Relaxed structures from a DFT study of interstitial Cu in Al2O3 (R-3c)

They can include metastable forms and reference structures, such as a clean host or a free molecule. Learned potentials proposed many of the starting structures, and made any amorphous part.

A periodic cell (Al76CuO114, charge +1), relaxed in HSE06:
191
Lattice="4.7596 10.9917 -4.3321 7.1393 -9.6178 -4.3321 -11.8989 -1.374 -4.3321" pbc="T T T"
Al 0.003 -0.001 -11.07
Al 0.01 -2.749 -10.595
Al -2.377 1.376 -10.589
Al 2.376 1.375 -10.589
O -3.055 -2.828 -9.817
O 6.211 0.009 -9.771
O -3.106 5.386 -9.754
O -3.109 -5.371 -9.743
O -0.912 -4.129 -9.747
O 1.653 -2.862 -9.748
O -0.71 -1.259 -9.75
O 4.024 -1.258 -9.749
O -3.313 -0.006 -9.743
O 1.461 0.003 -9.744
O -0.729 1.26 -9.745
O 4.028 1.265 -9.749
O -3.108 2.861 -9.749
O 1.65 2.859 -9.748
O -0.925 4.117 -9.748
Al 7.139 -1.374 -9.026
Al -4.758 -5.551 -8.911
Al 0.016 -5.507 -8.908
Al 2.377 -1.375 -8.906
Al -2.333 -1.345 -8.911
Al 0 2.745 -8.903
Al -4.758 2.768 -8.908
Al 4.759 2.752 -8.908
Al -2.395 6.863 -8.891
Cu -4.76 -2.748 -8.665
Al -4.761 -8.264 -8.421
Al -2.331 -4.148 -8.419
Al 2.377 -4.123 -8.426
Al 0.018 0.009 -8.421
Al 4.746 0.009 -8.438
Al 9.534 0.007 -8.438
Al -4.761 0.055 -8.419
Al -2.38 4.119 -8.423
Al 2.38 4.118 -8.421
Al -4.763 8.246 -8.421
O -3.837 -9.623 -7.579
O -6.411 -8.357 -7.58
O -1.652 -8.358 -7.582
O -4.032 -6.77 -7.582
O 0.733 -6.76 -7.585
O -6.206 -5.489 -7.586
O -1.445 -5.511 -7.579
O 3.301 -5.495 -7.581
O 0.727 -4.235 -7.584
O 5.486 -4.239 -7.594
O -1.662 -2.63 -7.586
O 3.103 -2.637 -7.581
O 7.89 -2.636 -7.636
O 0.924 -1.374 -7.58
O 5.671 -1.393 -7.636
O 10.447 -1.374 -7.594
O -6.411 -0.124 -7.586
O -1.64 -0.106 -7.582
O 3.111 -0.113 -7.575
O 7.857 -0.093 -7.636
O -4.024 1.504 -7.579
O 0.733 1.489 -7.579
O 5.485 1.491 -7.594
O 10.245 1.484 -7.575
O -6.215 2.747 -7.584
O -1.455 2.748 -7.582
O 3.302 2.749 -7.581
O 8.064 2.753 -7.581
O -4.031 4.015 -7.585
O 0.728 4.006 -7.583
O 5.49 4.011 -7.581
O -6.411 5.606 -7.581
O -1.658 5.604 -7.581
O 3.111 5.605 -7.58
O -3.841 6.869 -7.58
O 0.929 6.861 -7.558
O -6.409 8.132 -7.581
O -1.662 8.131 -7.558
O -4.034 9.732 -7.583
O -3.977 -4.264 -7.512
O -6.464 -2.668 -7.512
O -3.838 -1.312 -7.512
Al 4.741 -2.765 -6.755
Al 9.544 -2.755 -6.755
Al 7.134 1.399 -6.755
Al -7.142 -6.872 -6.74
Al -2.375 -6.879 -6.734
Al 2.379 -6.866 -6.74
Al 0.003 -2.749 -6.74
Al -7.14 1.378 -6.74
Al -2.374 1.382 -6.734
Al 2.38 1.377 -6.738
Al -4.762 5.493 -6.74
Al -0.005 5.479 -6.742
Al 4.763 5.495 -6.74
Al -2.392 9.631 -6.742
Al -4.76 -2.748 -6.479
Al 7.139 -1.374 -6.519
Al 2.385 -9.601 -6.255
Al 0 -5.499 -6.259
Al 4.754 -5.504 -6.263
Al 2.376 -1.373 -6.257
Al -9.518 2.744 -6.257
Al -4.757 2.75 -6.259
Al 0.001 2.745 -6.257
Al 4.755 2.757 -6.263
Al -2.397 6.866 -6.255
Al 2.392 6.857 -6.255
Al 7.137 6.871 -6.259
Al -4.754 -5.521 -6.242
Al -7.164 -1.366 -6.242
Al -2.361 -1.356 -6.242
O 6.218 -2.81 -5.485
O 6.356 0.142 -5.485
O 4.038 -9.726 -5.416
O 1.652 -8.128 -5.414
O 6.411 -8.137 -5.412
O -0.922 -6.871 -5.416
O 3.835 -6.87 -5.415
O -3.105 -5.612 -5.403
O 1.647 -5.61 -5.418
O 6.403 -5.626 -5.418
O -5.477 -4.029 -5.361
O -0.732 -4.009 -5.422
O 4.02 -4.015 -5.415
O -8.068 -2.748 -5.403
O -3.291 -2.728 -5.361
O 1.456 -2.748 -5.417
O -10.248 -1.484 -5.416
O -5.51 -1.486 -5.361
O -0.723 -1.485 -5.416
O 4.042 -1.492 -5.411
O -7.871 0.116 -5.416
O -3.106 0.117 -5.403
O 1.653 0.113 -5.413
O -10.443 1.375 -5.413
O -5.682 1.371 -5.422
O -0.921 1.373 -5.416
O 3.825 1.389 -5.418
O -7.867 2.635 -5.417
O -3.107 2.637 -5.416
O 1.647 2.638 -5.412
O 6.412 2.648 -5.415
O -5.484 4.232 -5.418
O -0.73 4.23 -5.417
O 4.032 4.236 -5.415
O -3.306 5.495 -5.414
O 1.457 5.488 -5.416
O 6.217 5.501 -5.418
O -0.733 6.748 -5.439
O 4.034 6.756 -5.414
O 1.662 8.357 -5.439
O 6.409 8.356 -5.416
O 3.841 9.619 -5.417
Al 4.759 -8.241 -4.574
Al -2.366 -4.131 -4.559
Al 2.362 -4.13 -4.576
Al -9.522 0.001 -4.571
Al -4.758 0.017 -4.559
Al 0.002 0.002 -4.571
Al 4.711 0.026 -4.579
Al -2.383 4.12 -4.576
Al 2.382 4.121 -4.574
Al 4.763 8.242 -4.576
Al 2.38 -6.867 -4.094
Al 4.713 -2.777 -4.086
Al 0.002 -2.746 -4.091
Al -7.142 1.375 -4.091
Al -2.376 1.376 -4.089
Al 2.363 1.385 -4.089
Al -0.001 5.48 -4.106
Al 4.762 5.495 -4.094
Al -4.76 -2.748 -3.971
O 3.109 -5.382 -3.252
O 0.918 -4.125 -3.253
O -1.454 0.001 -3.251
O 3.292 0.007 -3.25
O -1.644 -2.864 -3.248
O 3.089 -2.862 -3.247
O -4.027 -1.252 -3.226
O 0.727 -1.26 -3.25
O -6.217 0.008 -3.248
O -4.03 1.266 -3.248
O 0.724 1.265 -3.247
O -1.652 2.859 -3.249
O 3.108 2.861 -3.248
O 0.922 4.125 -3.243
O 3.112 5.38 -3.249
Al -2.362 -1.37 -2.41
Al 2.37 -1.373 -2.402
Al -0.003 2.747 -2.406
Al 0.002 0.003 -1.925

A periodic cell (Al76CuO114, charge +1), relaxed in HSE06:
191
Lattice="4.7596 10.9917 -4.3321 7.1393 -9.6178 -4.3321 -11.8989 -1.374 -4.3321" pbc="T T T"
Al 0.024 -0.009 -11.085
Al -2.381 1.373 -10.848
Al 0 -2.753 -10.587
Al 2.389 1.372 -10.593
O -3.302 -0.063 -9.815
O -0.676 1.293 -9.815
O -3.164 2.889 -9.815
O -3.109 -5.39 -9.742
O -0.925 -4.122 -9.743
O -3.116 -2.879 -9.748
O 1.651 -2.862 -9.746
O -0.73 -1.25 -9.741
O 4.035 -1.266 -9.748
O 1.467 -0.008 -9.745
O 6.212 -0.002 -9.744
O 4.032 1.259 -9.745
O 1.669 2.861 -9.748
O -0.934 4.114 -9.741
O -3.108 5.395 -9.745
Al -4.761 -5.494 -8.904
Al -0.003 -5.496 -8.901
Al -2.379 -1.43 -8.908
Al 2.395 -1.387 -8.906
Al 7.135 -1.377 -8.906
Al 4.756 2.745 -8.904
Al -4.809 2.773 -8.908
Al 0.046 2.776 -8.908
Al -2.379 6.889 -8.906
Cu -2.381 1.373 -8.662
Al -4.746 -8.238 -8.435
Al -2.382 -4.143 -8.419
Al 2.376 -4.122 -8.421
Al -4.807 -0.03 -8.416
Al 0.048 -0.027 -8.416
Al 4.756 -0.003 -8.424
Al 9.517 -0.018 -8.436
Al 2.397 4.129 -8.419
Al -2.382 4.176 -8.416
Al -4.758 8.241 -8.424
O -3.832 -9.619 -7.592
O -1.651 -8.357 -7.579
O -6.423 -8.338 -7.634
O -4.034 -6.761 -7.573
O 0.725 -6.757 -7.581
O -6.216 -5.492 -7.579
O -1.458 -5.502 -7.577
O 3.301 -5.489 -7.578
O -4.032 -4.236 -7.578
O 0.727 -4.237 -7.579
O 5.488 -4.231 -7.578
O -6.411 -2.635 -7.582
O -1.653 -2.649 -7.58
O 3.112 -2.639 -7.583
O 7.866 -2.638 -7.579
O -3.827 -1.369 -7.584
O 0.934 -1.39 -7.577
O 5.68 -1.374 -7.579
O 10.44 -1.372 -7.573
O -6.431 -0.116 -7.577
O 3.106 -0.114 -7.582
O 7.865 -0.118 -7.592
O 0.717 1.491 -7.584
O 5.482 1.484 -7.579
O 10.269 1.485 -7.634
O 3.303 2.747 -7.578
O 8.05 2.727 -7.634
O -6.228 2.754 -7.58
O -4.032 3.996 -7.584
O 0.739 4.014 -7.58
O 5.49 4.008 -7.573
O -6.412 5.608 -7.578
O -1.645 5.625 -7.577
O 3.112 5.609 -7.577
O -3.836 6.867 -7.582
O 0.924 6.869 -7.579
O -6.408 8.126 -7.579
O -1.652 8.136 -7.583
O -4.032 9.727 -7.579
O -1.597 -0.143 -7.51
O -4.085 1.453 -7.51
O -1.459 2.809 -7.51
Al -7.146 -6.846 -6.752
Al 7.12 1.355 -6.752
Al -2.378 -6.873 -6.736
Al 2.367 -6.858 -6.74
Al -4.763 -2.752 -6.738
Al 0.004 -2.758 -6.732
Al 9.516 -2.751 -6.736
Al 4.758 -2.746 -6.738
Al -7.15 1.374 -6.732
Al 2.382 1.372 -6.738
Al -4.761 5.498 -6.738
Al 0.005 5.503 -6.732
Al 4.759 5.498 -6.736
Al -2.383 9.614 -6.738
Al -2.381 1.373 -6.476
Al 2.361 -9.623 -6.253
Al -4.758 -5.495 -6.255
Al -0.004 -5.496 -6.255
Al 4.764 -5.48 -6.253
Al -7.143 -1.374 -6.257
Al 2.379 -1.378 -6.257
Al 7.133 -1.384 -6.261
Al -9.518 2.749 -6.255
Al 4.755 2.748 -6.255
Al -2.378 6.87 -6.257
Al 2.38 6.865 -6.255
Al 7.134 6.878 -6.261
Al -2.375 -1.4 -6.24
Al -4.785 2.754 -6.24
Al 0.018 2.764 -6.24
O 4.026 -9.741 -5.436
O 1.643 -8.129 -5.414
O 6.42 -8.132 -5.437
O -0.919 -6.868 -5.41
O 3.83 -6.863 -5.436
O -3.109 -5.611 -5.411
O 1.647 -5.606 -5.415
O 6.417 -5.605 -5.414
O -5.488 -4.01 -5.414
O -0.731 -4.012 -5.414
O 4.031 -4.007 -5.412
O -3.305 -2.754 -5.414
O 1.457 -2.75 -5.414
O -8.063 -2.744 -5.415
O 6.214 -2.75 -5.413
O -10.246 -1.49 -5.412
O -5.487 -1.485 -5.42
O -0.726 -1.492 -5.401
O 4.026 -1.49 -5.415
O -7.87 0.111 -5.414
O -3.098 0.092 -5.359
O 1.647 0.112 -5.42
O 6.399 0.105 -5.413
O -10.439 1.374 -5.415
O -5.689 1.373 -5.401
O -0.912 1.392 -5.359
O 3.835 1.373 -5.414
O -7.869 2.636 -5.414
O -3.132 2.635 -5.359
O 1.656 2.636 -5.414
O 6.421 2.629 -5.408
O -5.493 4.237 -5.414
O -0.727 4.238 -5.401
O 4.032 4.234 -5.411
O -3.303 5.492 -5.42
O 1.458 5.494 -5.414
O 6.204 5.51 -5.415
O -0.729 6.758 -5.414
O 4.025 6.759 -5.41
O 1.649 8.351 -5.415
O 6.411 8.357 -5.413
O 3.836 9.609 -5.414
Al 4.759 -8.245 -4.692
Al -2.38 -4.126 -4.569
Al 2.379 -4.119 -4.573
Al -9.516 -0.003 -4.573
Al -4.775 -0.008 -4.557
Al 0.013 -0.01 -4.557
Al 4.741 -0.01 -4.574
Al -2.38 4.137 -4.557
Al 2.381 4.122 -4.569
Al 4.761 8.241 -4.572
Al 2.365 -6.862 -4.103
Al -4.76 -2.752 -4.089
Al -0.001 -2.753 -4.087
Al 4.759 -2.746 -4.092
Al -7.144 1.375 -4.087
Al 2.381 1.374 -4.089
Al 0.003 5.497 -4.087
Al 4.742 5.506 -4.087
Al -2.381 1.373 -3.969
O 3.104 -5.38 -3.26
O 3.297 -0.004 -3.251
O 0.921 -4.122 -3.247
O -1.653 -2.865 -3.249
O 3.109 -2.86 -3.247
O -4.039 -1.267 -3.246
O 0.731 -1.266 -3.246
O -6.221 -0.002 -3.246
O -1.452 -0.01 -3.224
O -4.042 1.26 -3.224
O 0.735 1.257 -3.246
O -1.648 2.868 -3.224
O 3.106 2.861 -3.247
O 0.925 4.122 -3.249
O 3.103 5.385 -3.245
Al -2.386 -1.392 -2.408
Al 2.382 -1.376 -2.406
Al 0.017 2.751 -2.408
Al 0.011 -0.015 -1.921

A periodic cell (Al76CuO114, net moment 1 μB), relaxed in HSE06:
191
Lattice="4.7596 10.9917 -4.3321 7.1393 -9.6178 -4.3321 -11.8989 -1.374 -4.3321" pbc="T T T"
Al -0.003 -0.008 -11.074
Al -0.003 -2.756 -10.596
Al -2.376 1.381 -10.611
Al 2.37 1.365 -10.594
O -3.103 -5.406 -9.759
O -0.905 -4.139 -9.755
O -3.058 -2.912 -9.845
O 1.647 -2.863 -9.752
O -0.739 -1.271 -9.755
O 4.02 -1.265 -9.753
O -3.312 0.005 -9.841
O 1.448 -0.009 -9.753
O -0.736 1.255 -9.753
O 4.014 1.255 -9.755
O -3.112 2.859 -9.76
O -0.926 4.111 -9.75
O -3.111 5.379 -9.754
O 6.209 -0.006 -9.739
O 1.646 2.848 -9.75
Al -4.752 -5.505 -8.914
Al 0.009 -5.5 -8.91
Al -2.404 -1.399 -8.933
Al 2.37 -1.378 -8.911
Al 7.138 -1.394 -8.917
Al -0.004 2.735 -8.907
Al 4.741 2.748 -8.922
Al -4.759 2.761 -8.912
Al -2.38 6.862 -8.911
Al -4.808 -0.012 -8.709
Al -2.364 -4.137 -8.454
Al -4.757 -8.25 -8.422
Al 2.38 -4.121 -8.429
Al -0.018 -0.011 -8.427
Al 4.744 -0.014 -8.433
Al 9.535 -0.007 -8.43
Al -2.378 4.115 -8.428
Al 2.368 4.112 -8.43
Al -4.764 8.236 -8.426
O -4.034 -1.61 -8.096
O -3.838 -9.626 -7.584
O -6.412 -8.355 -7.586
O -1.658 -8.359 -7.587
O -4.034 -6.777 -7.58
O 0.729 -6.754 -7.579
O -6.217 -5.502 -7.589
O -1.455 -5.505 -7.588
O 3.304 -5.49 -7.584
O -4.01 -4.288 -7.601
O 0.729 -4.238 -7.586
O 5.488 -4.232 -7.584
O -6.438 -2.64 -7.579
O -1.669 -2.645 -7.577
O 3.103 -2.638 -7.587
O 7.863 -2.648 -7.605
O 0.913 -1.381 -7.584
O 5.676 -1.392 -7.609
O 10.455 -1.386 -7.603
O -6.425 -0.096 -7.633
O -1.672 -0.125 -7.583
O 3.101 -0.117 -7.585
O 7.87 -0.124 -7.622
O -4.02 1.495 -7.611
O 0.726 1.478 -7.59
O 5.467 1.505 -7.639
O 10.254 1.488 -7.595
O -6.213 2.743 -7.585
O -1.454 2.745 -7.583
O 3.29 2.746 -7.589
O 8.06 2.761 -7.622
O -4.031 4.013 -7.588
O 0.725 4.005 -7.583
O 5.473 4.021 -7.593
O -6.408 5.6 -7.588
O -1.654 5.599 -7.59
O 3.104 5.599 -7.586
O -3.842 6.864 -7.586
O 0.917 6.858 -7.571
O -6.41 8.126 -7.583
O -1.658 8.11 -7.562
O -4.029 9.726 -7.591
Al 7.127 1.374 -6.879
Al -4.725 -2.803 -6.835
Al 9.52 -2.76 -6.768
Al -7.143 -6.868 -6.743
Al -2.384 -6.876 -6.744
Al 2.377 -6.846 -6.725
Al -0.001 -2.761 -6.749
Al 4.758 -2.745 -6.748
Al -7.145 1.377 -6.746
Al -2.349 1.373 -6.717
Al 2.371 1.368 -6.745
Al -4.761 5.498 -6.744
Al -0.006 5.492 -6.741
Al 4.755 5.498 -6.743
Al -2.386 9.611 -6.74
Cu -4.481 -0.395 -6.547
Al -4.761 -5.516 -6.258
Al -0.008 -5.497 -6.264
Al 4.766 -5.487 -6.258
Al 2.37 -1.38 -6.264
Al 7.145 -1.374 -6.271
Al -9.516 2.742 -6.263
Al -4.748 2.76 -6.259
Al 0.012 2.756 -6.26
Al 4.738 2.756 -6.284
Al -2.383 6.869 -6.265
Al 2.374 6.866 -6.258
Al 7.137 6.868 -6.261
Al 2.377 -9.61 -6.172
Al -7.176 -1.402 -6.247
Al -2.332 -1.402 -6.15
O 6.298 0.151 -5.589
O 6.405 2.67 -5.48
O 4.038 -9.728 -5.401
O 1.645 -8.115 -5.397
O 6.417 -8.125 -5.412
O -0.929 -6.874 -5.425
O 3.84 -6.852 -5.415
O -3.112 -5.63 -5.415
O 1.647 -5.6 -5.419
O 6.416 -5.607 -5.417
O -5.492 -4.02 -5.438
O -0.729 -4.015 -5.416
O 4.034 -4.008 -5.418
O -8.088 -2.77 -5.418
O -3.301 -2.81 -5.381
O 1.459 -2.756 -5.421
O 6.222 -2.739 -5.415
O -10.248 -1.489 -5.414
O -0.695 -1.491 -5.393
O 4.019 -1.496 -5.424
O -7.871 0.117 -5.425
O 1.655 0.11 -5.417
O -10.438 1.37 -5.417
O -5.675 1.39 -5.385
O -0.88 1.397 -5.406
O 3.825 1.38 -5.429
O -7.864 2.633 -5.42
O 1.657 2.639 -5.421
O -3.101 2.654 -5.415
O -5.483 4.235 -5.419
O -0.729 4.236 -5.417
O 4.03 4.232 -5.421
O -3.304 5.501 -5.42
O 1.458 5.489 -5.419
O 6.215 5.497 -5.419
O -0.733 6.747 -5.425
O 4.029 6.75 -5.423
O 6.402 8.348 -5.42
O 1.655 8.352 -5.421
O 3.842 9.613 -5.412
O -5.634 -1.496 -5.252
O -2.975 0.178 -5.229
Al 4.765 -8.23 -4.581
Al -2.375 -4.156 -4.559
Al 2.381 -4.118 -4.577
Al -9.52 -0.004 -4.576
Al 0.016 0.013 -4.558
Al 4.73 -0.011 -4.597
Al -2.381 4.135 -4.579
Al 2.381 4.122 -4.579
Al 4.76 8.234 -4.577
Al -4.769 0.04 -4.369
Al 2.367 -6.853 -4.096
Al -4.766 -2.763 -4.101
Al 0.006 -2.752 -4.088
Al 4.755 -2.755 -4.096
Al -7.156 1.384 -4.089
Al 2.381 1.38 -4.097
Al -0.001 5.488 -4.099
Al 4.762 5.492 -4.098
Al -2.345 1.409 -4.034
O 3.104 -5.381 -3.253
O 0.921 -4.124 -3.252
O 3.103 -2.865 -3.255
O 3.294 -0.002 -3.252
O 3.109 2.862 -3.254
O 0.926 4.119 -3.255
O 3.114 5.376 -3.26
O -1.647 -2.862 -3.246
O -4.04 -1.263 -3.209
O 0.735 -1.265 -3.247
O -6.229 0.04 -3.186
O -1.427 0.011 -3.206
O -4.021 1.284 -3.182
O 0.742 1.266 -3.243
O -1.637 2.88 -3.236
Al -2.371 -1.377 -2.4
Al 2.371 -1.384 -2.41
Al 0.015 2.752 -2.4
Al 0.004 -0.001 -1.916

A periodic cell (Al76CuO114, charge -1), relaxed in HSE06:
191
Lattice="4.7596 10.9917 -4.3321 7.1393 -9.6178 -4.3321 -11.8989 -1.374 -4.3321" pbc="T T T"
Al 0.034 -0.003 -11.076
Al -2.303 1.375 -10.735
Al 0.004 -2.75 -10.593
Al 2.394 1.375 -10.589
O -3.254 -0.097 -9.924
O -0.919 -4.129 -9.757
O 1.663 -2.873 -9.753
O -0.701 -1.268 -9.764
O 4.047 -1.275 -9.752
O 1.496 -0.019 -9.751
O -0.652 1.27 -9.795
O -3.164 2.915 -9.848
O -0.914 4.118 -9.759
O -3.113 -5.385 -9.74
O -3.108 -2.863 -9.741
O 6.219 -0.007 -9.749
O 4.039 1.254 -9.749
O 1.676 2.866 -9.748
O -3.111 5.389 -9.745
Al -4.759 -5.496 -8.902
Al -0.002 -5.503 -8.907
Al -2.347 -1.377 -8.882
Al 2.41 -1.399 -8.908
Al 7.14 -1.373 -8.902
Al 4.774 2.738 -8.912
Al 0.038 2.768 -8.888
Al -2.375 6.852 -8.901
Al -4.985 2.766 -8.83
Cu -3.023 1.358 -8.578
Al -4.738 -8.24 -8.434
Al -2.383 -4.145 -8.421
Al 2.388 -4.134 -8.423
Al 0.066 -0.025 -8.427
Al 4.77 -0.006 -8.428
Al 9.512 0.004 -8.428
Al -2.39 4.068 -8.396
Al 2.428 4.135 -8.427
Al -4.744 8.241 -8.423
Al -4.895 -0.069 -8.343
O -3.815 -9.618 -7.594
O -1.646 -8.36 -7.569
O -6.395 -8.342 -7.62
O -4.022 -6.762 -7.582
O 0.725 -6.754 -7.561
O -6.214 -5.501 -7.584
O -1.454 -5.508 -7.58
O 3.312 -5.494 -7.571
O -4.038 -4.246 -7.579
O 0.735 -4.239 -7.583
O 5.5 -4.233 -7.574
O -6.42 -2.663 -7.574
O -1.656 -2.71 -7.571
O 3.137 -2.657 -7.589
O 7.858 -2.626 -7.573
O -3.835 -1.392 -7.579
O 0.984 -1.415 -7.593
O 5.681 -1.374 -7.574
O 10.434 -1.356 -7.579
O -6.545 -0.193 -7.58
O 3.131 -0.128 -7.583
O 7.851 -0.116 -7.603
O 0.776 1.481 -7.589
O 5.494 1.477 -7.601
O 10.295 1.497 -7.639
O 3.321 2.734 -7.591
O 8.082 2.745 -7.626
O -6.446 2.938 -7.58
O -4.067 3.988 -7.571
O 5.491 4.015 -7.598
O 0.848 4.062 -7.558
O -1.652 5.61 -7.582
O 3.13 5.633 -7.594
O -6.423 5.657 -7.588
O -3.837 6.861 -7.578
O 0.925 6.877 -7.583
O -6.396 8.144 -7.591
O -1.648 8.129 -7.587
O -4.021 9.722 -7.579
O -1.422 -0.333 -7.477
O -4.792 1.472 -7.473
O -1.236 2.939 -7.506
Al -7.088 1.421 -6.767
Al -7.14 -6.858 -6.738
Al -2.374 -6.873 -6.736
Al 2.379 -6.866 -6.737
Al -4.763 -2.762 -6.735
Al 0.002 -2.753 -6.746
Al 4.771 -2.753 -6.737
Al 9.501 -2.725 -6.725
Al 2.4 1.353 -6.741
Al 7.138 1.387 -6.747
Al -4.771 5.486 -6.741
Al 0.011 5.498 -6.745
Al 4.764 5.499 -6.749
Al -2.374 9.607 -6.739
Al -2.17 1.353 -6.634
Al 2.373 -9.624 -6.259
Al -4.753 -5.504 -6.255
Al 0.007 -5.497 -6.262
Al 4.77 -5.492 -6.256
Al 2.384 -1.394 -6.267
Al 7.138 -1.363 -6.251
Al 4.736 2.75 -6.28
Al -9.511 2.753 -6.259
Al -2.372 6.856 -6.264
Al 2.373 6.881 -6.266
Al 7.143 6.865 -6.259
Al -7.168 -1.377 -6.247
Al -2.356 -1.391 -6.241
Al -4.722 2.729 -6.191
Al 0.083 2.805 -6.243
O 6.367 2.629 -5.475
O 3.996 4.257 -5.459
O 4.033 -9.732 -5.43
O 1.658 -8.133 -5.417
O 6.424 -8.126 -5.432
O -0.908 -6.871 -5.412
O 3.843 -6.864 -5.429
O -3.095 -5.603 -5.426
O 1.658 -5.609 -5.417
O 6.421 -5.604 -5.415
O -5.483 -4.015 -5.413
O -0.719 -4.021 -5.413
O 4.041 -4.014 -5.412
O -8.062 -2.758 -5.408
O -3.303 -2.753 -5.411
O 1.471 -2.761 -5.418
O 6.219 -2.748 -5.413
O -10.244 -1.49 -5.41
O -5.489 -1.48 -5.422
O -0.707 -1.522 -5.371
O 4.025 -1.506 -5.418
O -7.877 0.107 -5.403
O -3.067 0.09 -5.357
O 1.659 0.098 -5.423
O 6.39 0.105 -5.393
O -10.436 1.376 -5.415
O -0.843 1.397 -5.37
O 3.829 1.361 -5.424
O -7.889 2.639 -5.393
O -3.08 2.634 -5.355
O 1.684 2.636 -5.402
O -5.479 4.228 -5.398
O -0.691 4.259 -5.378
O -3.29 5.482 -5.418
O 1.464 5.516 -5.408
O 6.175 5.53 -5.432
O -0.725 6.766 -5.416
O 4.012 6.8 -5.417
O 1.65 8.362 -5.418
O 6.413 8.357 -5.419
O 3.838 9.625 -5.421
O -5.721 1.399 -5.308
Al 4.766 -8.24 -4.634
Al -2.373 -4.122 -4.578
Al 2.385 -4.125 -4.574
Al -9.511 -0.002 -4.574
Al -4.754 0.001 -4.566
Al 0.028 -0.019 -4.56
Al 4.712 -0.033 -4.57
Al -2.355 4.129 -4.56
Al 2.384 4.131 -4.569
Al 4.765 8.282 -4.573
Al 2.385 -6.866 -4.094
Al 0.002 -2.757 -4.092
Al 4.76 -2.762 -4.088
Al -4.759 -2.747 -4.093
Al -7.145 1.369 -4.083
Al 2.39 1.379 -4.081
Al 0.014 5.504 -4.089
Al 4.655 5.604 -4.106
Al -2.377 1.374 -4.048
O 3.109 -5.372 -3.27
O 0.924 -4.118 -3.252
O 3.258 -0.036 -3.256
O 3.039 5.424 -3.26
O -1.654 -2.856 -3.249
O 3.11 -2.867 -3.248
O -4.033 -1.267 -3.244
O 0.729 -1.272 -3.24
O -6.216 -0.012 -3.23
O -1.441 0.004 -3.234
O -4.027 1.258 -3.227
O 0.747 1.257 -3.24
O -1.637 2.862 -3.23
O 3.112 2.87 -3.247
O 0.924 4.119 -3.245
Al -2.377 -1.374 -2.411
Al 2.371 -1.391 -2.403
Al 0.016 2.749 -2.408
Al 0.012 0 -1.925
